Formula	Space group	Case	Method	Remark	N(E) within ~0.2 eV of E$_{F}$ [states/eV per atom]
L12 TiNi$_{3}$	Pm$\bar{3}$m	-	TPSS	doubtful: the average over energy may be far from the value at the Fermi level itself, and can even change the other way	0.501
Rh$_{5}$Al$_{3}$	Cmmm	+1% biaxial strain in the (010) plane	BLYP	-	0.626